Task: estimate the transition-state theory on HSE06-D3(BJ)//r2SCAN+rVV10 result for the reaction C4H11O3Si* + H* → C4H10 + H2O3Si* at a full inhibitor layer of butyltrihydroxysilane (bound by Si(nBu)(OH)3 → SiC4H11O3* + H*; 2.8 per nm²) on methylated a-SiO2 (SiOCH model) with 2.8 Si-CH3 and 1.4 OH per nm² (1.45 nm² of surface per supercell) (remark: r2SCAN+rVV10 missed its lab check on layers' densities and losses; one patch of a glass that a learned potential made; the slab may have a lower form).
Answer: log10 of the net rate per site in s⁻¹ at 150 °C, for this reaction in the absence of competing ones -17.7, log10 of the net rate per site in s⁻¹ at 250 °C, for this reaction in the absence of competing ones -11.9, log10 of the net rate per site in s⁻¹ at 350 °C, for this reaction in the absence of competing ones -7.9 and log10 of the net rate per site in s⁻¹ at 450 °C, for this reaction in the absence of competing ones -5.1